Calculated properties

With PBEsol, we obtain for TiAgAl2 in P4/mmm a ρ$_{0λ}$ averaged over transport directions of 12.74 10⁻¹⁶ Ω m², an in-plane ρ$_{0}$ × λ (⊥ c) of 13.28 10⁻¹⁶ Ω m², a ρ × λ parallel to the c axis of 11.78 10⁻¹⁶ Ω m², a Voigt-Reuss-Hill Poisson ratio ν$_{VRH}$ of 0.313, a polycrystalline longitudinal sound velocity of 5.796 km s⁻¹ and an aggregate shear-wave velocity V$_{S}$ of 3.024 km s⁻¹.